Calculated properties

free-standing (010) slab of polar orthorhombic (Pca21) HfO2 with 4 cation layers, polar axis c, with 2 × (O replaced by 2 F) on each face per 26 Å² cell; HSE06 on r2SCAN+rVV10 geometries (remark: not checked against measurements; it may have no barrier to the lower form; only metastable); surface energy (mean of both faces, relative to the crystal and free HF and H2O at 0 K) -0.84 J/m²; energy relative to the bulk monoclinic (P21/c) phase and free HF and H2O at 0 K -274.3 meV per cation; energy change from the bare film (per O replaced by 2 F, taking up HF and giving off H2O, negative if favorable) -2.264 eV; magnitude of the difference between its faces' vacuum levels 2.46 eV; change in ionisation energy from the bare film (from the bulk band edge, mean of both faces) 1.20 eV
NiAl (nickel monoaluminide) [Pm-3m], (3 -1 1) free surface, unreconstructed, vicinal to Al-ended (100), third lowest-energy edge termination in PBEsol at midway chemical potentials, whose least coordinated atom is Al with 4 neighbours, with 1 more Al atom per period than the crystal and its terraces would have; LDA on rescaled PBEsol geometries (remark: not checked against measurements); surface energy (chemical potentials midway between the pure elements' limits) 2.81 J/m²
free-standing (011) slab of monoclinic (P21/c) Hf0.5Zr0.5O2 with 8 cation layers, Hf and Zr in alternate planes, with 2 × (O replaced by 2 F) on each face per 38 Å² cell; r2SCAN on r2SCAN+rVV10 geometries (remark: not checked against measurements); surface energy (mean of both faces, relative to the crystal and free HF and H2O at 0 K) -0.54 J/m²; energy relative to the bulk monoclinic (P21/c) phase and free HF and H2O at 0 K -156.8 meV per cation; energy change from the bare film (per O replaced by 2 F, taking up HF and giving off H2O, negative if favorable) -2.582 eV; magnitude of the difference between its faces' vacuum levels 0.00 eV
free-standing (100) slab of antipolar orthorhombic (Pbca) ZrO2 with 6 cation layers, indexed on a 10.1 × 5.3 × 5.1 Å cell, with 2 × (O replaced by NH) on each face per 27 Å² cell; one-shot HSE06 on r2SCAN+rVV10 orbitals and geometries (remark: not checked against measurements); surface energy (mean of both faces, relative to the crystal and free NH3 and H2O at 0 K) 2.76 J/m²; energy relative to the bulk monoclinic (P21/c) phase and free NH3 and H2O at 0 K 823.0 meV per cation; energy of the crystal that it was cut from relative to the bulk monoclinic (P21/c) phase 54.5 meV per cation; energy change from the bare film (per O replaced by NH, taking up NH3 and giving off H2O, negative if favorable) 0.840 eV
TiN (titanium mononitride) [Fm-3m], (332) surface, unreconstructed, vicinal to N-ended (111), second lowest-energy edge termination in PBEsol at midway chemical potentials, whose least coordinated atom is N with 2 neighbours, with 0.33 more N atoms per period than the crystal and its terraces would have; LDA on rescaled PBEsol geometries (remark: not checked against measurements; may include a rearrangement that the flat terrace's cell can't make); surface energy (chemical potentials midway between the pure elements' limits) 5.06 J/m²
a free-standing (100) film of 6 cation layers cut from brookite (Pbca) TiO2, indexed on a 9.2 × 5.4 × 5.1 Å cell, with 3 H2O taken up on each face per 28 Å² cell; one-shot HSE06 on r2SCAN+rVV10 orbitals and geometries (remark: the same calculation in r2SCAN+rVV10 missed its lab check); surface energy (mean of both faces, relative to the crystal and free H2O at 0 K) -0.41 J/m²; energy change from the bare film (per H2O taken up, negative if favorable) -0.803 eV
wurtzite AlN (11-20) slab model (space group P63mc, 3 cation layers, no substrate), bare; r2SCAN+rVV10 (remark: not checked against measurements); surface energy (mean of both faces) 2.81 J/m²; energy relative to the bulk wurtzite (P63mc) phase 1560.5 meV per cation; magnitude of the difference between its faces' vacuum levels 0.00 eV
Al (aluminum) [Fm-3m], (401) surface, unreconstructed, vicinal to (100); DFT (PBEsol) (remark: not checked against measurements); surface energy 1.18 J/m²; vs expt.: Al (fcc, Fm-3m): mean surface energy 1.169 J/m² (polycrystal, ultrasonic measurement)